We ran scalar-relativistic ωB97M-V on an isolated S⁰–I⁰ atom pair (collision: head-on, energy: CM frame, electronic state: lowest found) (remark: not checked against measurements) and found that its r_min(E = 1000 eV) is 0.583 angstrom and its r_min(E = 3000 eV) is 0.3913 angstrom. We ran scalar-relativistic CCSD(T) on an isolated pair of neutral P and Nb atoms (lowest electronic state found, head-on collision, by centre-of-mass energy) (remark: not checked against measurements) and found that its r_min(E = 1 eV) is 1.681 angstrom, its r_min(E = 3 eV) is 1.624 angstrom, its r_min(E = 10 eV) is 1.487 angstrom, its r_min(E = 100 eV) is 1.022 angstrom, its r_min(E = 300 eV) is 0.771 angstrom and its r_min(E = 1000 eV) is 0.527 angstrom. We ran scalar-relativistic ωB97M-V on an isolated pair of neutral K and Br atoms (lowest electronic state found, head-on collision, by centre-of-mass energy) (remark: not checked against measurements) and found that its r_min(E = 1000 eV) is 0.537 angstrom and its r_min(E = 3000 eV) is 0.3647 angstrom. When an isolated Tc⁰–Pb⁰ atom pair (collision: head-on, energy: CM frame, electronic state: lowest found) is calculated with scalar-relativistic ωB97M-V (remark: not checked against measurements), the r_min(E = 300 eV) is 0.996 angstrom, the r_min(E = 1000 eV) is 0.748 angstrom and the r_min(E = 3000 eV) is 0.547 angstrom. When an isolated pair of neutral B and In atoms (lowest electronic state found, head-on collision, by centre-of-mass energy) is calculated with scalar-relativistic r2SCAN (remark: not checked against measurements), the r_min(E = 1 eV) is 1.652 angstrom, the r_min(E = 3 eV) is 1.547 angstrom, the r_min(E = 10 eV) is 1.342 angstrom, the r_min(E = 30 eV) is 1.092 angstrom, the r_min(E = 100 eV) is 0.820 angstrom and the r_min(E = 300 eV) is 0.608 angstrom. We ran scalar-relativistic ωB97M-V on an isolated Si⁰–Pd⁰ atom pair (collision: head-on, energy: CM frame, electronic state: lowest found) (remark: not checked against measurements) and found that its r_min(E = 1 eV) is 1.651 angstrom, its r_min(E = 3 eV) is 1.579 angstrom, its r_min(E = 10 eV) is 1.430 angstrom, its r_min(E = 30 eV) is 1.235 angstrom, its r_min(E = 100 eV) is 0.998 angstrom and its r_min(E = 300 eV) is 0.771 angstrom. We ran scalar-relativistic LDA on an isolated V⁰–La⁰ atom pair (collision: head-on, energy: CM frame, electronic state: lowest found) (remark: not checked against measurements) and found that its r_min(E = 1 eV) is 1.676 angstrom, its r_min(E = 3 eV) is 1.624 angstrom, its r_min(E = 10 eV) is 1.501 angstrom, its r_min(E = 30 eV) is 1.324 angstrom, its r_min(E = 100 eV) is 1.077 angstrom and its r_min(E = 300 eV) is 0.850 angstrom. When an isolated pair of neutral Al and La atoms (lowest electronic state found, head-on collision, by centre-of-mass energy) is calculated with scalar-relativistic CCSD(T) (remark: not checked against measurements), the r_min(E = 1 eV) is 2.099 angstrom, the r_min(E = 3 eV) is 1.945 angstrom, the r_min(E = 10 eV) is 1.693 angstrom, the r_min(E = 30 eV) is 1.424 angstrom, the r_min(E = 100 eV) is 1.095 angstrom and the r_min(E = 300 eV) is 0.797 angstrom.